Calculated properties

BEEF-vdW on rev-vdW-DF2 geometries predicts that an ordered monolayer of the silanetriol C11H27NO3Si (O-H* + R-Si(OH)3 → O-Si(OH)2R* + H2O, R = 11-aminoundecyl) on 4H-polytype SiC(0001) with every topmost Si atom bearing one OH (molecules packed at 4.07 per nm², 1 to a cell) (remark: not checked against measurements; on the hexagonally stacked one of this polytype's two terraces; the silanes aren't cross-linked) has a per-molecule reaction energy ΔE_r (from the uncoated surface and gaseous reactant, ΔE_r < 0 favorable) of -0.75 eV.

r2SCAN+rVV10 gives yttrium-doped Al₀.₆₇Sc₀.₃₃N, hexagonal BN-like polymorph with planarity enforced, 16.7% cation-site doping (Al₂₄Sc₁₆Y₈N₄₈ SQS supercell, one configuration, coherent with wurtzite (0001) at +3% biaxial strain) a crystal volume per cation-sublattice site of 24.03 Å^3, a lattice parameter ratio c/a of 1.288 and a mean biaxial stress (tension positive) of -3.2 GPa.

optB88-vdW//rev-vdW-DF2 predicts that dissociation of adsorbed CH₃CCHC(CH₃)O into CH₃CCHCCH₃* and O* on Al-terminated Ni₂Al₃(10-11) (remark: the same calculation in rev-vdW-DF2 missed its lab check) has an E_a from the adsorbed reactant of 0.24 eV.

LDA on PBEsol geometries gives chemical (antisite) disorder in tetragonal moly disilicide (MoSi₂) (I4/mmm, No. 139) (S = 0.90, where S = 1 is full order and S = 0 a random alloy, magnetic moments started ferromagnetic) (remark: relaxed without spin) a mean absolute local magnetic moment of 0.00 Bohr magnetons and a maximum magnitude of the on-site magnetic moment of 0.00 Bohr magnetons.

RPBE on r2SCAN geometries gives Nb migration by the vacancy mechanism in RuTi (Pm-3m) (on Ru's site, paired with a vacancy of Ru) (remark: not checked against measurements; a structure wasn't relaxed in its final electronic state; an upper bound; activation energies built on it missed their lab check) an activation energy for migration in three dimensions of 3.79 eV and a highest saddle-point energy for solute jumps, relative to the most stable solute–vacancy pair of 2.30 eV.

r2SCAN predicts that B bound to the O vacancy in tetragonal ruthenia (RuO₂) (P4₂/mnm, No. 136) (boron with 4 O in its first coordination shell) (remark: run without spin, though r2SCAN would give the crystal moments) has a B vibrational energy ħω (lowest of three modes, frozen host lattice) of 91 meV, a second-lowest of the three local vibrational mode energies of B (host atoms fixed) of 103 meV and a vibrational quantum hν of B in a rigid host (stiffest of three modes) of 104 meV.

r2SCAN on r2SCAN+rVV10 geometries predicts that a C atom (in C4F5; bonded to 2 F and C, and to Ga of the surface) of reacted hexafluorobutadiene (split into F (on Ga) and C4F5 (on Ga and O)) on bare (010) face of beta-Ga₂O₃ (θ = 0.73 nm⁻²) (remark: the surface is metastable, as it has a lower form; other products may be lower) has a Q_Bader of C (ground state) of 0.90 e, a Q_Bader of C (final state, incl. core-hole charge) of 0.23 e and a screening electrons gained by the adsorbate with the core hole (Bader count, which overstates charge transfer) of 0.51.

rev-vdW-DF2//r2SCAN+rVV10 predicts that a neutral Pb atom on Ge's site in adsorbate-free Ge(001)-(2×1) strained biaxially by −3.0% in the surface plane (1.20 nm² simulation cell) (remark: r2SCAN+rVV10 missed its lab check; includes a rearrangement of the surface) has a segregation energy from layer 9 to layer 2, negative if favorable of -0.68 eV, a layer-9-to-layer-3 segregation energy, beneath-dimer-row position, negative values favour segregation of -0.40 eV and an energy of the atom in the fourth layer under a dimer row relative to the ninth layer of -0.14 eV.

transition-state theory with Eckart tunneling on PW6B95-D3(BJ)//ωB97X-D3(BJ) predicts that the bimolecular gas-phase exchange MoBr₄ + SiH(CH₃)₃ → MoHBr₃ + SiBr(CH₃)₃ (remark: not checked against measurements) has a log10(k_∞/cm³ molecule⁻¹ s⁻¹) at 100 °C of -23.4, a log10(k_∞/cm³ molecule⁻¹ s⁻¹) at 200 °C of -21.6, a log10(k_∞/cm³ molecule⁻¹ s⁻¹) at 300 °C of -20.3 and a log10(k_∞/cm³ molecule⁻¹ s⁻¹) at 400 °C of -19.4.

r2SCAN (VASP) predicts that nitrogen replacing carbon at the intrinsic stacking fault on the (111) plane in cubic carbon (C) (Fd-3m, No. 227) (charge state +1, relative to its bulk site) (remark: not checked against measurements) has a site energy ΔE in a hexagonal (ABA) stacking environment, 0.3 Å from the central plane of the planar defect of 0.020 eV, a site energy ΔE in a hexagonal (ABA) stacking environment, 1.8 Å from the central plane of the planar defect of 0.013 eV, a relative energy of the site with local cubic stacking at a distance of 2.3 Å from the middle of the fault of 0.012 eV, a relative energy of the site with local cubic stacking at a distance of 3.9 Å from the middle of the fault of 0.009 eV and a relative energy of the site with local cubic stacking at a distance of 10.1 Å from the middle of the fault of 0.000 eV.

PBEsol ΔSCF on HSE06 geometries predicts that a Zr atom (bonded to 1 H at 2.02 Å and 6 O at 2.15 to 2.33 Å; bonded to the added H; 1.5 Å into the orthorhombic Hf0.5Zr0.5O2 from the interface) at an O vacancy with added H (charge 0; spin moment 1 μB; 0.7 Å into the orthorhombic Hf0.5Zr0.5O2 from the interface) in a stack of (100)-oriented orthorhombic Hf₀.₅Zr₀.₅O₂ on amorphous SiO₂ (remark: atoms' shifts narrowly missed their lab check; one small model of the interface; the alloy is an ordered stand-in; the mean of any spin-split line) has a defect-induced shift in the Zr 3d binding energy of the same atom of -1.04 eV.

HSE06 on r2SCAN+rVV10 geometries gives polar Pca2₁ ZrO₂ containing Lu on 6.25% of cation sites together with compensating O-site vacancies on 1.56% of O sites (on a (111) polar-phase template at 0% epitaxial strain, in its own energetically favored orientation, one Zr₃₀Lu₂O₆₃ quasirandom configuration) (remark: not checked against measurements) a theoretical bandgap energy (counting any defect levels) of 4.8 eV.

r2SCAN gives the complex formed by P substituting for Si and Ti substituting for Si in beta-trisilicon tetranitride (P6₃/m, No. 176) (q = +1) a Bader partial charge q on one nitrogen atom lying 1.0 Å from the defect center of -2.06 e, a q_Bader(N) averaged over 2 atoms 2.2 Å from the defect center of -2.24 e, a q_Bader(N) averaged over 2 atoms 2.4 Å from the defect center of -2.03 e, a Bader partial charge q on one silicon atom lying 2.7 Å from the defect center of 3.08 e, a Bader partial charge q on one nitrogen atom lying 3.0 Å from the defect center of -2.24 e and a q_Bader(N) for one atom 3.3 Å from the defect center (lower of 2 distinct values at this distance) of -2.31 e.

r2SCAN ΔSCF on r2SCAN+rVV10 geometries gives a C atom (bonded to H and 2 C, and to La of the surface) of intact adsorbed hexafluoroacetylacetone (enol) on bare hexagonal La₂O₃(0001) surface (θ = 0.83 nm⁻²) (remark: not checked against measurements) an initial-state part of the C 1s shift (relative to C bonded to H and 2 C in gaseous Hhfac) of -1.42 eV.

a mean-field microkinetic model on r2SCAN+rVV10//rev-vdW-DF2 (worse than guessing on published processes) predicts that thermal ALD of Rh on Rh(211) from Rh(MeCp)(chd), then H2 (doses: 10 Pa for 2 s then 100 Pa for 10 s, with 5 s purges, chd: 1,3-cyclohexadiene) (remark: this model missed its lab check; every site acts as a step edge in the model; the precursor already loosens a ligand as it lands; the model has no sink for the precursor's carbon, so any that stays limits growth; the slab's lower magnetic state isn't used; self-limited growth) has a net Rh gain per ALD cycle at a substrate temperature of 300 °C of 0.15 atoms/nm² and a net Rh gain per ALD cycle at a substrate temperature of 400 °C of 19 atoms/nm².

LDA + Kubo-Greenwood on PBEsol geometries gives chemical (antisite) disorder in cubic cobalt disilicide (CoSi₂) (Fm-3m, No. 225) (order parameter η = 0.89 (η = 1 ordered, η = 0 random), parallel initial spins, ions fixed at their sites, isotropic average over directions) (remark: not checked against measurements) a ρ_0↑ (↑ = spin parallel to the starting moments) of 180 μΩ-cm and a ρ_0↓ (↓ = spin antiparallel to the starting moments) of 190 μΩ-cm.

r2SCAN on r2SCAN+rVV10 geometries gives an N atom (in C9H17N2O3Zr; bonded to 2 C and Zr; accepting an H bond from O; one of 2 alike) of the adsorbed product of the step O-Zr(C5H5)(NMe2)2* + O3 → O-Zr(C5H5)(NMe2)(NMeCH2-OOOH)* (earlier: ZrCp(NMe2)3 binds at O-H and loses NMe2 as HNMe2) on α-cristobalite SiO₂(101) surface with 4.9 single silanol groups per nm² (θ = 0.61 nm⁻²) (remark: the product may have lower forms) a screening electrons gained by the adsorbate with the core hole (Bader count, which overstates charge transfer) of 0.14.

DD-PBE0 on HSE06 geometries predicts that the complex formed by Ga substituting for Al and an O vacancy defect in theta-aluminum(III) oxide (charge +1, spin 1/2, on the Al site with 4 O at a mean 1.77 Å and the O site with 3 Al at a mean 1.83 Å, about Cs symmetry, nucleus: Al with 5 O at 1.83 to 1.96 Å, 3.36 Å from the atom with the most spin, mean of 2 alike) (remark: this charge is never the stable one) has a ²⁷Al quadrupolar coupling constant of 8.44 MHz and a spin density integrated over the atom's Voronoi cell of 0.076 electrons.

r2SCAN with half a core hole gives an O atom (neighbours Ga at 1.84 Å (which has 4 O), Ga at 1.89 Å (5 O), Zn at 2.02 Å (5 O)) in amorphous Ga-Zn-O with Ga:Zn = 5:1 (sample 8, generated by quenching, no defect introduced, smeared by 1 eV, energy axis anchored to the peak position measured for ZnO) (remark: such values missed their lab check; a learned potential made the glass) a X-ray absorption onset E_onset at the O K edge (0.25 Mb criterion) of 532.72 eV, an O K-edge XAS centroid (528–548 eV) of 538.99 eV, an O K-edge NEXAFS peak position (1st of 2) of 536.4 eV and a photon energy of O K-edge absorption peak 2 of 2 of 538.0 eV.

DD-r2SCAN predicts that the complex formed by Hf substituting for Ge and H in an interstitial position in alpha-quartz germanium(IV) oxide (P3₁21, No. 152) (lowest formation energy configuration for each q) (remark: not checked against measurements) has a lowest eigenvalue of the elastic dipole tensor in charge state +1, with the Fermi level at the VBM (positive for lattice expansion) of 0.5 eV, a second-largest principal value of the elastic dipole tensor P_ij at q = +1 with the Fermi level at the valence band edge (positive sign for expansion) of 3.1 eV and a largest elastic dipole eigenvalue at charge +1, Fermi energy at the valence-band maximum (positive if the lattice expands) of 6.4 eV.

r2SCAN+rVV10 predicts that a freestanding (100)-oriented tetragonal Hf₀.₅Zr₀.₅O₂ (P42/nmc) thin film with a thickness of 8 cation layers (alternating Hf/Zr planes, NH replacing O at a coverage of 1 per 37 Å² per side, indexed to a 3.6 × 3.6 × 5.2 Å cell) (remark: not checked against measurements; it may have no barrier to the lower form; only metastable) has a surface stress along the 5.18 Å cell edge (tensile positive) of 1.56 N/m, a surface stress ⊥ 5.18 Å cell edge (+ tensile, − compressive) of 7.13 N/m and an abs. shear surface stress (along the 5.18 Å cell axis) of 0.26 N/m.

harmonic transition-state theory on RPBE//rev-vdW-DF2 predicts that the reaction Al(C2H5)3* → Al(C2H5)2* + C2H5* on Al/Ni-terminated NiAl(110) precovered with 3.0 Me-amd per nm² (1.64 nm² cell, Me-amd: N,N'-dimethylacetamidinate) (remark: the barrier may be too high, as the path starts above the reactants' lowest state; may be too fast, as any rise to the separated fragments isn't counted) has a log10 of the reactive sticking probability at 300 °C, assuming no blocking by the layer of -53.3.

harmonic transition-state theory on r2SCAN+rVV10//rev-vdW-DF2 predicts that the reaction AlCl3* → AlCl2* + Cl* on Al-terminated θ-CuAl2(001) precovered with 2.2 dmap per nm² (1.83 nm² cell, dmap: 1-dimethylamino-2-propoxide) (remark: the same calculation in rev-vdW-DF2 missed its lab check on clean surfaces' barriers; the layer rearranges into a higher form than its reference, and a lower one may exist; may be too fast, as any rise to the separated fragments isn't counted) has a log10 of the reactive sticking probability at 300 °C, assuming no blocking by the layer of 0.0.

HSE06 ΔSCF on r2SCAN+rVV10 geometries predicts that a surface Ti atom (bonded to 5 O, and to Cl of the adsorbate; 0.7 Å below the adsorbate-free surface's top heavy atom) beside intact adsorbed AlMe2Cl on pristine (101) facet of anatase TiO₂ (θ = 0.86 nm⁻²) (remark: its lab check passed, but had no case like this; less sure, as electrons probably drifted into a level that the hole pulls down; less sure for a transition metal in a compound) has a ΔE_B(Ti 2p3/2) relative to the substrate line of -0.02 eV.

HSE06 gives a Si vacancy with N in place of C beside it near the interface of SiO2 on the polar faces of 4H-SiC (3.2 Å into the 4H-SiC from its (0001) silicon-face interface with SiO₂ (interface 1)) (remark: one site in one model) a total spin magnetic moment (q = -1) of 2 Bohr magnetons and a largest atomic Hirshfeld spin population, on C, charge state -1 of 0.56 Bohr magnetons.

harmonic transition-state theory on r2SCAN+rVV10//rev-vdW-DF2 gives SiH₃N(CH₃)₂* → SiH₂N(CH₃)₂* + H* on NiSi(111), Ni/Si termination, 1.9 OCH(CH3)CH2NMe2 per nm² precoverage (1.54 nm² cell, dmap: 1-dimethylamino-2-propoxide) (remark: the same calculation in rev-vdW-DF2 missed its lab check on clean surfaces' barriers; an adsorbed state may be short-lived; the layer has a lower arrangement that the search missed; may be too fast, as any rise to the separated fragments isn't counted) a log₁₀ of the forward rate constant k_f (s⁻¹) at 200 °C of 12.9, a log₁₀ of the forward rate constant k_f (s⁻¹) at 300 °C of 12.9 and a log₁₀ of the forward rate constant k_f (s⁻¹) at 400 °C of 12.9.

r2SCAN+rVV10 gives SiH(NMe2)3 adsorbed on hydroxylated monoclinic HfO2(001), with 7.6 bridging OH per nm² (not dissociated, surface concentration 0.95E14 cm-2) a surface preparation energy (distortion to the adsorption geometry) of 0.15 eV, a deformation energy of the adsorbate of 0.16 eV, a ΔE_int of the deformed adsorbate and slab of -1.40 eV and a non-local dispersion part of the adsorption energy of -0.67 eV.

r2SCAN predicts that GaP (F-43m) with C replacing 1.56% of the P atoms (3.9×10²⁰ cm⁻³) (neutral dopants in a periodic supercell, undoped r2SCAN lattice parameters, without SOC) (remark: not checked against measurements) has a hole–dopant scattering potential (rms matrix element × cell volume) for states 0.50 Å⁻¹ apart and 0.20 eV from the band edge of 14 eV Å³.

DD-RSH-CAM gives Li substituting for Bi in monoclinic Bi1 Sb1 Te3 (P2/m, No. 10) (chemically ordered alloy) a nearest-neighbor Li-Te distance (charge state -2) of 2.90 Å and a Li off-site displacement, q = -2 of 0.04 Å.

HSE06 on r2SCAN+rVV10 geometries gives wurtzite AlN with 2.08% Li and 4.17% Ti on the cation sublattice (0 GPa, Al₄₅Ti₂LiN₄₈ quasirandom supercell, single configuration) (remark: this method missed its lab check) a theoretical bandgap energy (counting any defect levels) of 3.7 eV.

r2SCAN with half a core hole gives an O atom (of a hydroxyl; neighbours In at 2.13 Å (which has 5 O), In at 2.14 Å (6 O); H at 0.965 Å; 0.96 Å from the defect) at interstitial H (charge +1; as a hydroxyl; nearest metals In at 2.6 Å, In at 2.7 Å, Zn at 3.0 Å, Zn at 3.6 Å and Zn at 3.8 Å) in low-density amorphous InGaZnO₄ (4.75 g/cm³) (broadening of 1 eV, energy axis shifted so the ZnO peak matches experiment) (remark: such values missed their lab check; a learned potential made the glass) a X-ray absorption onset E_onset at the O K edge (0.25 Mb criterion) of 533.46 eV, an O K-edge XAS centroid (528–548 eV) of 539.90 eV, an O K-edge NEXAFS peak position (1st of 4) of 536.2 eV, a photon energy of O K-edge absorption peak 2 of 4 of 538.4 eV, an O K-edge photoabsorption peak location (no. 3 of 4) of 542.0 eV and an E_peak (O K-edge XAS, peak 4 of 4) of 545.3 eV.

RPBE predicts that Pd_4/c-TaN(100) (clean surface, distorted cubic substrate) (no reaction with the surface) (remark: the same calculation in r2SCAN+rVV10 missed its lab check; a soft, vacancy-free slab, unlike the real crystal) has an energy of the non-flat (heaped or upright) geometry referenced to the flat-lying geometry of 0.45 eV.